First-principles data

At the r2SCAN+D4 level, tantalum oxide trifluoride in I-43m shows a calculated Eg^dir of 5.18 eV.

At the HSE06 level, CsIrF4 in P4/mbm shows a calculated Eg^dir of 2.76 eV.

According to r2SCAN+U, diiron nickel tetraoxide in Pmma has a calculated Eg^dir of 1.42 eV.

According to HSE06, Li4VO4Cl in P21 has a calculated Eg^dir of 5.42 eV.

According to HSE06, BaLaMgTaO6 in P21/m has a calculated Eg^dir of 5.67 eV.

According to r2SCAN, RbKFe2S4 in C2 has a calculated Eg^dir of 1.47 eV.

At the HSE06 level, gallium(I) iodide in Fm-3m shows a calculated Eg^dir of 1.93 eV.

According to PBE, LiCuO in I4/mmm has a calculated Eg^dir of 1.75 eV.

According to r2SCAN+rVV10, GdBiI6 in R-3 has a calculated Eg^dir of 2.38 eV.

According to HSE06, KNa5O3 in P3m1 has a calculated Eg^dir of 2.78 eV.

According to HSE06, boron orthophosphate in Cc has a calculated Eg^dir of 9.15 eV, a calculated density of 2.71 g/cm^3 and an E_hull (compound itself excluded from the hull) of 7 meV atom⁻¹. Experiment gives BPO4 (tetragonal, I-4) a density of 2.804 g/cm³ (X-ray density, grown by chemical transport).

At the r2SCAN level, La2Mn2O7 in Cmc21 shows a calculated Eg^dir of 0.87 eV.

According to HSE06, NaVWO6 in P3 has a calculated Eg^dir of 4.49 eV.

According to HSE06, Cu3ScS3 in P21/m has a calculated Eg^dir of 0.76 eV, a calculated density of 4.67 g/cm^3 and an E_hull (compound itself excluded from the hull) of 37 meV atom⁻¹. In the lab, Cu3ScS3 (trigonal, P-3) shows a band gap of 1.86 eV (thermal gap from conductivity).

According to PBE, zircon-type cerium(IV) orthosilicate (without spin polarization) has a calculated Eg^dir of 1.49 eV.

At the r2SCAN+U level, BaLuCuFeO5 in P4mm shows a calculated Eg^dir of 1.34 eV.